Within TASK, Si on Ga's site with added H near the interface of Si3N4 on the polar faces of GaN (3.3 Å into the GaN from interface 1, the Ga face, (0001), of GaN against Si3N4) (remark: one site in one model; shallow levels aren't counted; the passivant doesn't stay bonded at the defect; its depth differs with its charge) is found to have a stable charge with the Fermi level at the VBM of GaN of 2 e and a stable charge with the Fermi level at the CBM of GaN of 0.00 e.
Within DFT (LDA), a bilayer of α-In2Se3-type Al2Se3 (fourfold side down) on α-In2Se3-type Al2Se3 (fourfold side up) in AcBbA AcCbA stacking (stacking sequence read from the bottom up, capital letters denote anions) (remark: not checked against measurements) is found to have an energy relative to AcBbA BaAcB stacking of 52.74 meV per unit cell and an interlayer spacing between the facing atomic planes of 3.878 Å.
Within r2SCAN+rVV10, polar orthorhombic (Pca21) Hf0.5Zr0.5O2 with Al on 6.25% of the cation sites and Ta on 6.25% of the cation sites (in-plane lattice fixed to the polar phase's (001) plane at +2% biaxial strain, most stable orientation of this phase, one Hf14Zr14Al2Ta2O64 special quasirandom structure) (remark: not checked against measurements) is found to have an energy relative to the monoclinic film of 52.6 meV per formula unit.
Within r2SCAN on r2SCAN+rVV10 geometries, 2H-WS2:Se (P63/mmc, 6.25% S-site substitution, [Se] = 2.3×10²¹ cm⁻³) (layered bulk crystal, periodic neutral dopants, pristine r2SCAN+rVV10 cell, no SOC) (remark: not checked against measurements) is found to have a dopant scattering potential for electrons (rms matrix element times cell volume, between states 1.14 Å⁻¹ apart and 0.01 eV from the band edge) of 5 eV Å³.
An O atom (bonded to 3 Ga at 1.83 to 1.86 Å) in amorphous indium gallium oxide with an atomic In:Ga ratio of 1:5 (undefected host, quenched structure no. 8) was studied in HSE06 on r2SCAN geometries (remark: such values missed their lab check; a learned potential made the glass), where its quadrupole coupling C_Q of ¹⁷O equals 5.30 MHz.
Within r2SCAN+rVV10, the etch step (*NH)SiF2(CH3) + HF(g) → *NH2 + SiF3(CH3)(g) (HF breaking the last Si-N back bond) on hydroxylated α-cristobalite SiO2(101) (4.9 OH/nm², single silanols) (1.63 nm² surface cell) is found to have a length of the new N-H bond in the product of 1.01 Å.
gaseous CrO2(OH)(OtBu) (name: (tert-butoxo)(hydroxo)dioxochromium) was studied in B2GP-PLYP-D3(BJ)//ωB97X-D3(BJ) (remark: not checked against measurements; the double hybrid and the other functionals disagree; spin-contaminated; the ion is at best metastable), where its adiabatic ionization energy equals 12.78 eV.
polar orthorhombic (Pca21) Hf0.5Zr0.5O2 with Ca on 6.25% of the cation sites and compensating vacancies on 3.12% of the O sites ((111) film at -2% biaxial strain, one quasi-random Hf15Zr15Ca2O62 cell, lowest unconstrained path found for polarization reversal in 32 formula units) was studied in r2SCAN+rVV10, where its volume per cation site (at the transition state) equals 33.73 Å³ and its calculated band gap (at the transition state) equals 4.34 eV.
Ho-doped monoclinic ZrO2 (P21/c) with Ho on 12.5% of cation sites and charge-compensating vacancies on 3.12% of O sites (zero pressure, one Zr28Ho4O62 SQS) was studied in DFT-HSE06 (remark: not checked against measurements), where its shortest edge of the pseudocubic cell equals 5.193 Å, its middle edge of the pseudocubic cell equals 5.222 Å and its longest edge of the pseudocubic cell equals 5.345 Å.
the aqueous cleavage of the Si-O bond of SiF3-OTi(OH)3 (a cluster model of a silicate of Ti) by H3PO4 (3 further explicit waters, etchant at 1 mol/L, associative path) was studied in ωB97M-V/C-PCM//B3LYP-D4 (remark: this method missed its lab check; the vibrations don't confirm a saddle; the metal has fewer neighbors than in many solids, so may react far more easily than its film; the metal may hold too few waters; forms with a further bridge, which can be much lower, were left out), where its Gibbs energy barrier at 25 °C (largest rise from the reactants or any minimum reached first) equals 54.7 kJ/mol and its log10 of the Eyring rate per bond in s⁻¹ (25 °C, 1 mol/L of etchant) equals 3.2.
the transition state for the gas-phase protolysis reaction SiH2Cl2 + CH3C(O)OH → SiH2ClOC(CH3)(O) + HCl (on the S = 0 spin surface) was studied in ωB97X-D3(BJ), where its Si-Cl distance (breaking bond) equals 2.26 Å, its Si-Cl Mayer bond order (breaking bond) equals 0.79, its H-O distance (breaking bond) equals 1.01 Å, its H-O Mayer bond order (breaking bond) equals 0.83, its Si-O distance (forming bond) equals 1.89 Å and its Si-O Mayer bond order (forming bond) equals 0.62.
Within PBEsol ΔSCF on r2SCAN+rVV10 geometries, a surface Hf atom (bonded to 6 O, and to O of the adsorbate; 1.9 Å below the adsorbate-free surface's top heavy atom) beside the adsorbed product of the step O-Ta(NMe2)4* + H2O → O-Ta(NMe2)3(OH)* + HNMe2 (earlier: Ta(NMe2)5 binds at O-H and loses NMe2 as HNMe2) on hydroxylated monoclinic HfO2(-111), with 2.3 terminal OH and 2.3 bridging OH per nm² (coverage 0.76 per nm²) (remark: its lab check passed, but had no case like this; the product may have lower forms; less sure for a transition metal in a compound) is found to have a core-level Hf 4f7/2 binding-energy shift (relative to the substrate's own line) of -0.02 eV.
a single Ge adatom on Si(100)-(2×1):H (1 H per Si dimer atom) was studied in rev-vdW-DF2 (remark: the same calculation in r2SCAN+rVV10 missed its lab check on barriers), where its hopping diffusion barrier in the easiest direction equals 1.097 eV and its hopping diffusion barrier in the second easiest direction equals 1.235 eV.
Within binary-encounter-Bethe (BEB) theory on Hartree-Fock orbitals with an ωB97M-V threshold, gaseous NbCl4(NEtMe) (name: tetrachloro(ethylmethylamido)niobium) (remark: not checked against measurements) is found to have a total electron-impact ionization cross section at 10 eV of 0.0377 Å², a total electron-impact ionization cross section at 12 eV of 0.364 Å², a total electron-impact ionization cross section at 15 eV of 2.54 Å², a total electron-impact ionization cross section at 20 eV of 8.38 Å², a total electron-impact ionization cross section at 30 eV of 16.7 Å² and a total electron-impact ionization cross section at 50 eV of 23.7 Å².
An O atom (bonded to 3 In; 3.42 Å from the defect) at an O vacancy holding one H (charge -1; as H on metal; the missing O was bonded to 2 In and 1 Ga; nearest metals Ga at 1.9 Å, In at 2.2 Å, In at 2.3 Å, In at 3.0 Å and In at 3.6 Å) in amorphous indium gallium oxide with an atomic In:Ga ratio of 2:1 was studied in HSE06 on r2SCAN geometries (remark: such values missed their lab check; a learned potential made the glass; it may ionize in a larger cell; metals trap two of the electrons, and in HSE06 such forms are almost never as stable as charge +1; includes a lasting rearrangement of the glass), where its quadrupole coupling C_Q of ¹⁷O equals 5.92 MHz.
Within HSE06 on r2SCAN+rVV10 geometries, polar orthorhombic (Pca21) ZrO2 with Sc on 3.12% of the cation sites and V on 3.12% of the cation sites (zero pressure, single Zr30ScVO64 SQS realization, lowest switching path found with all atoms free to move independently, 32 f.u.) (remark: not checked against measurements; its saddle is one of uniform reversal) is found to have a switching barrier of 20.5 meV per formula unit.
A P atom (in C4H10O2P; bonded to 2 O and C, and to W of the surface) of reacted BuPO3H2 (split into C4H10O2P (on W) and OH (on W)) on pristine W(110) (0.67 nm⁻² coverage) was studied in PBEsol ΔSCF on r2SCAN+rVV10 geometries (remark: its lab check passed, but had no case like this; other products may be lower), where its core-level P 2p3/2 binding energy (from the Fermi level, calibrated to one measured line) equals 131.74 eV.
The reaction N2H4(g) → NH2* + NH2* (dissociative adsorption; NH2 goes to the In adatom and NH2 to the N rest atom) at an adatom and the nearest rest atom (bare In and bare N) on clean In-adatom InN(000-1)-(2×2) surface (1.30 nm² surface cell) was studied in RPBE//r2SCAN+rVV10 (remark: not checked against measurements), where its adsorption energy before reaction (negative if bound) equals -0.74 eV and its reaction energy (from the separated reactants to the product) equals -1.75 eV.
Within r2SCAN ΔSCF on r2SCAN+rVV10 geometries, a C atom (in C7H12HfNO; bonded to 3 H and N; one of 2 alike) of the adsorbed product of the step O-Hf(C5H5)(NMe2)2* + H2O → O-Hf(C5H5)(NMe2)(OH)* + HNMe2 (earlier: HfCp(NMe2)3 binds at O-H and loses NMe2 as HNMe2) on hydroxylated hexagonal La2O3(0001), with 10.0 OH per nm² (coverage 0.83 per nm²) (remark: not checked against measurements; one of several forms of this termination; the surface is metastable, as it has a lower form; the product may have lower forms) is found to have an initial-state part of the C 1s shift (relative to C bonded to 3 H and N in gaseous HfCp(NMe2)3) of -0.53 eV.
An O atom (bonded to 4 In at 2.10 to 2.45 Å) in non-crystalline In–Ga–Zn oxide with [In]:[Ga]:[Zn] = 10:1:1 (undefected host, quenched structure no. 6) was studied in DFT-r2SCAN (remark: such values missed their lab check; a learned potential made the glass), where its quadrupole coupling C_Q of ¹⁷O equals 2.48 MHz and its field-gradient asymmetry η equals 0.70.
Within DFT-HSE06, an Al vacancy near the interface of pseudomorphic Al0.5Ga0.5N on GaN(0001) (1.6 Å into the Al0.5Ga0.5N from interface 1, the Ga face, (0001), of GaN against Al0.5Ga0.5N, at a site bonded to 4 N) (remark: one site in one model; a metastable level; the defect moves or rebonds away from this site; a broken-symmetry spin state; this method missed its lab check; includes rebonding) is found to have a vertical level above valence band of GaN (charge +2 to +1) of 2.50 eV, a relaxation energy after the vertical transition (charge +2 to +1) of 1.61 eV and a mass-weighted displacement ΔQ between the charge states (+2/+1) of 10.8 amu^½ Å.
Within HSE06-D3(BJ)//r2SCAN+rVV10, the etch step *GaBr + HBr(g) → *GaBr-Br + H (on 1 N), where Br is shared with Ga (HBr splitting its H-Br bond; once the site has reacted with 1 HBr) on bare GaN(10-10) (0.99 nm² cell) (remark: not checked against measurements) is found to have an adsorption energy before reaction (negative if bound) of -0.84 eV.
The band of the Hf-Cl stretch of Cl bonded to Hf (the higher in wavenumber of 2 such; one mode per cell) at the reacting site after the step HfCl4 → HfCl3* + Cl* on bare InAs(110) (1.6 nm² cell) was studied in r2SCAN+rVV10 (remark: noisy force constants; the product may have lower forms), where its Cartesian force constant between the bond's two atoms (along the bond) equals 17.5 eV/Å².
Within DFT-r2SCAN, a Ga atom (bonded to 4 O; 3.76 Å from the defect) at interstitial H (charge -1; as a hydroxyl; nearest metals Ga at 2.4 Å, Zn at 2.5 Å, Ga at 2.8 Å, In at 2.8 Å and Zn at 3.0 Å) in non-crystalline In–Ga–Zn oxide with [In]:[Ga]:[Zn] = 1:4:1 (remark: not checked against measurements; a learned potential made the glass; metals trap two of the electrons, and in HSE06 such forms are almost never as stable as charge +1; without the cell's charged background, about 0.2 eV higher per unit of positive charge; with the core hole its sign may differ) is found to have an initial-state Ga 1s binding-energy shift (relative to its element's mean in the defect-free film) of 0.06 eV and an initial-state Ga 1s binding-energy shift (relative to the same atom without the defect) of 0.10 eV.